Simulation summary

compound, method, shortest bond from adsorbate N to surface Rh [Å], N-H bond length within the adsorbate [Å], N-N bond length within the adsorbate [Å]
N2H4 adsorbed on Rh(111), rev-vdW-DF2, 2.13, 1.03, 1.48